r2SCAN run on trigonal La3Cu2Au [P-3m1] finished: states at the Fermi level per eV per atom of its element (La 5d) = 0.90, states at the Fermi level per eV per atom of its element (La 4f) = 0.13, states at the Fermi level per eV per atom of its element (Cu 3d) = 0.12, states at the Fermi level per eV per atom of its element (Au 5d) = 0.091
r2SCAN run on hexagonal BaSr2Al5 [P6_3/mmc] finished: states at the Fermi level per eV per atom of its element (Ba 5d) = 0.28, states at the Fermi level per eV per atom of its element (Sr 4d) = 0.46, states at the Fermi level per eV per atom of its element (Al 3p) = 0.31
r2SCAN run on orthorhombic Ru6Al5As [Immm] finished: states at the Fermi level per eV per atom of its element (Ru 4d) = 1.02, states at the Fermi level per eV per atom of its element (Al 3p) = 0.12, states at the Fermi level per eV per atom of its element (As 4s) = 0.009, states at the Fermi level per eV per atom of its element (As 4p) = 0.11
r2SCAN run on trigonal Ca2Ga6Al [P-3m1] finished: states at the Fermi level per eV per atom of its element (Ca 3d) = 0.31, states at the Fermi level per eV per atom of its element (Ga 4s) = 0.067, states at the Fermi level per eV per atom of its element (Ga 4p) = 0.27, states at the Fermi level per eV per atom of its element (Al 3p) = 0.13
r2SCAN run on rhombohedral Hf3Pd4 [R-3] finished: states at the Fermi level per eV per atom of its element (Hf 5d) = 0.74, states at the Fermi level per eV per atom of its element (Pd 4d) = 0.15
r2SCAN run on orthorhombic Gd3Ru4Si12 [Cmce] finished: states at the Fermi level per eV per atom of its element (Gd 5d) = 0.26, states at the Fermi level per eV per atom of its element (Gd 4f) = 0.027, states at the Fermi level per eV per atom of its element (Ru 4d) = 0.28, states at the Fermi level per eV per atom of its element (Si 3p) = 0.097
r2SCAN run on tetragonal Sc5Pd2Pt [I4/mcm] finished: states at the Fermi level per eV per atom of its element (Sc 3d) = 1.21, states at the Fermi level per eV per atom of its element (Pd 4d) = 0.12, states at the Fermi level per eV per atom of its element (Pt 5d) = 0.17
r2SCAN run on Hf4InGeC2 [P-6m2] finished: states at the Fermi level per eV per atom of its element (Hf 5d) = 0.49, states at the Fermi level per eV per atom of its element (In 5s) = 0.023, states at the Fermi level per eV per atom of its element (In 5p) = 0.16, states at the Fermi level per eV per atom of its element (Ge 4s) = 0.029, states at the Fermi level per eV per atom of its element (Ge 4p) = 0.34, states at the Fermi level per eV per atom of its element (C 2p) = 0.057
r2SCAN run on monoclinic Y4CTe2Se [P2/m] finished: states at the Fermi level per eV per atom of its element (Y 4d) = 0.56, states at the Fermi level per eV per atom of its element (C 2p) = 0.069, states at the Fermi level per eV per atom of its element (Te 5s) = 0.004, states at the Fermi level per eV per atom of its element (Te 5p) = 0.086, states at the Fermi level per eV per atom of its element (Se 4p) = 0.047
r2SCAN run on tetragonal TaMnFe2C [P4/mmm] finished: states at the Fermi level per eV per atom of its element (Ta 5d) = 0.30, states at the Fermi level per eV per atom of its element (Mn 3d) = 0.74, states at the Fermi level per eV per atom of its element (Fe 3d) = 0.40, states at the Fermi level per eV per atom of its element (C 2p) = 0.050
r2SCAN run on rhombohedral Sr3Rh2Zn [R-3c] finished: states at the Fermi level per eV per atom of its element (Sr 4d) = 0.29, states at the Fermi level per eV per atom of its element (Rh 4d) = 0.25, states at the Fermi level per eV per atom of its element (Zn 3d) = 0.008
r2SCAN+rVV10 run on Hg4CdTe5 [P3m1] finished: states at the Fermi level per eV per atom of its element (Hg 5d) = 0.001, states at the Fermi level per eV per atom of its element (Cd 4d) = 0.00, states at the Fermi level per eV per atom of its element (Te 5s) = 0.00, states at the Fermi level per eV per atom of its element (Te 5p) = 0.007
r2SCAN run on tetragonal Ti5TaFe4 [P4/mmm] finished: states at the Fermi level per eV per atom of its element (Ti 3d) = 0.36, states at the Fermi level per eV per atom of its element (Ta 5d) = 0.54, states at the Fermi level per eV per atom of its element (Fe 3d) = 0.18
r2SCAN run on monoclinic Y4RuAl [C2/c] finished: states at the Fermi level per eV per atom of its element (Y 4d) = 0.91, states at the Fermi level per eV per atom of its element (Ru 4d) = 0.39, states at the Fermi level per eV per atom of its element (Al 3p) = 0.52
r2SCAN run on orthorhombic Zr3CoC [Cmcm] finished: states at the Fermi level per eV per atom of its element (Zr 4d) = 0.70, states at the Fermi level per eV per atom of its element (Co 3d) = 0.58, states at the Fermi level per eV per atom of its element (C 2p) = 0.15
r2SCAN run on rhombohedral PdPt3Al4 [R3] finished: states at the Fermi level per eV per atom of its element (Pd 4d) = 0.094, states at the Fermi level per eV per atom of its element (Pt 5d) = 0.13, states at the Fermi level per eV per atom of its element (Al 3p) = 0.16
r2SCAN+U run on tetragonal trivanadium heptoxide [I4/mmm] finished: states at the Fermi level per eV per atom of its element (V 3d) = 0.17, states at the Fermi level per eV per atom of its element (O 2p) = 0.022
r2SCAN run on tetragonal SmIr2Ge2 [P4/nmm] finished: states at the Fermi level per eV per atom of its element (Sm 5d) = 0.64, states at the Fermi level per eV per atom of its element (Ir 5d) = 0.42, states at the Fermi level per eV per atom of its element (Ge 4s) = 0.039, states at the Fermi level per eV per atom of its element (Ge 4p) = 0.32
r2SCAN run on Sr3PdAg3 [C2/m] finished: states at the Fermi level per eV per atom of its element (Sr 4d) = 0.50, states at the Fermi level per eV per atom of its element (Pd 4d) = 0.13, states at the Fermi level per eV per atom of its element (Ag 4d) = 0.027
r2SCAN run on hexagonal La2Ni7Ga12 [P-6] finished: states at the Fermi level per eV per atom of its element (La 5d) = 0.41, states at the Fermi level per eV per atom of its element (La 4f) = 0.042, states at the Fermi level per eV per atom of its element (Ni 3d) = 0.31, states at the Fermi level per eV per atom of its element (Ga 4s) = 0.026, states at the Fermi level per eV per atom of its element (Ga 4p) = 0.17
r2SCAN run on orthorhombic La2Ir3Sn5 [Cmc2_1] finished: states at the Fermi level per eV per atom of its element (La 5d) = 0.56, states at the Fermi level per eV per atom of its element (La 4f) = 0.094, states at the Fermi level per eV per atom of its element (Ir 5d) = 0.45, states at the Fermi level per eV per atom of its element (Sn 5s) = 0.056, states at the Fermi level per eV per atom of its element (Sn 5p) = 0.39
r2SCAN run on hexagonal SnV3S6 [P6_322] finished: states at the Fermi level per eV per atom of its element (Sn 5s) = 0.039, states at the Fermi level per eV per atom of its element (Sn 5p) = 0.086, states at the Fermi level per eV per atom of its element (V 3d) = 1.01, states at the Fermi level per eV per atom of its element (S 3p) = 0.078
r2SCAN run on orthorhombic Eu3In2O7 [Cmc2_1] finished: states at the Fermi level per eV per atom of its element (Eu 5d) = 0.025, states at the Fermi level per eV per atom of its element (Eu 4f) = 3.72, states at the Fermi level per eV per atom of its element (In 5s) = 0.005, states at the Fermi level per eV per atom of its element (In 5p) = 0.005, states at the Fermi level per eV per atom of its element (O 2p) = 0.089
r2SCAN+U run on cubic Cu3ZnCr4O12 [Im-3] finished: states at the Fermi level per eV per atom of its element (Cu 3d) = 0.083, states at the Fermi level per eV per atom of its element (Zn 3d) = 0.004, states at the Fermi level per eV per atom of its element (Cr 3d) = 1.18, states at the Fermi level per eV per atom of its element (O 2p) = 0.37
r2SCAN run on tetragonal La2AgO2 [I4/mmm] finished: states at the Fermi level per eV per atom of its element (Ag 4d) = 0.016, states at the Fermi level per eV per atom of its element (La 5d) = 0.40, states at the Fermi level per eV per atom of its element (La 4f) = 0.058, states at the Fermi level per eV per atom of its element (O 2p) = 0.028
r2SCAN run on monoclinic ScPt2 [C2/m] finished: states at the Fermi level per eV per atom of its element (Sc 3d) = 0.46, states at the Fermi level per eV per atom of its element (Pt 5d) = 0.24
r2SCAN run on tetragonal SrRh2Ge2 [I4/mmm] finished: states at the Fermi level per eV per atom of its element (Sr 4d) = 0.20, states at the Fermi level per eV per atom of its element (Rh 4d) = 0.27, states at the Fermi level per eV per atom of its element (Ge 4s) = 0.031, states at the Fermi level per eV per atom of its element (Ge 4p) = 0.21
r2SCAN run on Sr3PdAg2 [Pnma] finished: states at the Fermi level per eV per atom of its element (Sr 4d) = 0.52, states at the Fermi level per eV per atom of its element (Pd 4d) = 0.11, states at the Fermi level per eV per atom of its element (Ag 4d) = 0.024
r2SCAN+rVV10 run on rhombohedral Y8Bi3AsTe4 [R-3m] finished: states at the Fermi level per eV per atom of its element (Y 4d) = 0.71, states at the Fermi level per eV per atom of its element (Bi 6s) = 0.004, states at the Fermi level per eV per atom of its element (Bi 6p) = 0.10, states at the Fermi level per eV per atom of its element (As 4s) = 0.007, states at the Fermi level per eV per atom of its element (As 4p) = 0.055, states at the Fermi level per eV per atom of its element (Te 5s) = 0.006
r2SCAN run on MoMnInC [P-3m1] finished: states at the Fermi level per eV per atom of its element (Mo 4d) = 0.61, states at the Fermi level per eV per atom of its element (Mn 3d) = 0.41, states at the Fermi level per eV per atom of its element (In 5s) = 0.022, states at the Fermi level per eV per atom of its element (In 5p) = 0.11, states at the Fermi level per eV per atom of its element (C 2p) = 0.053
r2SCAN run on orthorhombic PuRuSi [Pnma] finished: states at the Fermi level per eV per atom of its element (Pu 6d) = 0.28, states at the Fermi level per eV per atom of its element (Pu 5f) = 1.03, states at the Fermi level per eV per atom of its element (Ru 4d) = 0.36, states at the Fermi level per eV per atom of its element (Si 3p) = 0.16
r2SCAN run on orthorhombic Sr4Pt3Cu [Pmm2] finished: states at the Fermi level per eV per atom of its element (Sr 4d) = 0.24, states at the Fermi level per eV per atom of its element (Pt 5d) = 0.091, states at the Fermi level per eV per atom of its element (Cu 3d) = 0.040